DFT results

HSE06 gives the La_Hf-S_O associate in m-HfO2 (remark: the host may rearrange around La_Hf–S_O(+7); La_Hf–S_O(+7) may not be converged; a level of La_Hf–S_O may be missing) a metastable (+7/+6) CTL above the VBM of 0.78 eV and a metastable (+7/+6) CTL below the CBM of 4.91 eV.

r2SCAN gives the B_C-F_C associate in 4H-SiC (P63mc) a metastable (+2/+1) CTL above the VBM of 1.15 eV and a metastable (+1/0) CTL above the VBM of 0.98 eV.

PBE0 gives the Ge_Al-O_i associate in alpha-Al2O3 (R-3c) a metastable (−1/−2) CTL above the VBM of 6.42 eV and a metastable (−2/−3) CTL above the VBM of 6.39 eV.

PBE0 gives a Va_Hf center in ordered Hf0.5Zr0.5O2 (Pc) (modeled as an ordered alloy) (remark: v_Hf can rearrange into a lower defect) a metastable (−2/−3) CTL above the VBM of 2.52 eV and a metastable (−3/−4) CTL above the VBM of 2.08 eV.

r2SCAN gives the Ga_Zr-La_Zr associate in monoclinic ZrO2 a metastable (−1/−2) CTL above the VBM of 0.84 eV.

r2SCAN gives Sc on Al's site next to interstitial H in wurtzite AlN (P63mc) a metastable (+1/0) CTL above the VBM of 3.61 eV and a metastable acceptor ionization energy (0/−1) of 1.57 eV.

HSE06 gives the N_O-Va_Ga associate in β-Ga2O3 (C2/m) (remark: N_O–v_Ga(+1) can rearrange into a lower defect; N_O–v_Ga can rearrange into a lower defect) a metastable (+2/+1) CTL above the VBM of 1.70 eV, a metastable (+2/+1) CTL below the CBM of 2.49 eV, a metastable (+1/0) CTL above the VBM of 3.35 eV and a metastable donor ionization energy (+1/0) of 0.84 eV.

HSE06 predicts that the Al_Si-F_O associate in sinoite (Si2N2O) has a metastable acceptor ionization energy (0/−1) of 5.64 eV, a metastable (0/−1) CTL below the CBM of 0.97 eV, a metastable (−1/−2) CTL above the VBM of 4.13 eV and a metastable (−1/−2) CTL below the CBM of 2.47 eV.